DFT results

Compound, Symmetry, Method, Remark, Energy relative to the P21/c structure [meV/atom]
HfSe2, P6_3/mmc, LDA, doubtful: it includes the strain energy of another functional's geometry, 80.03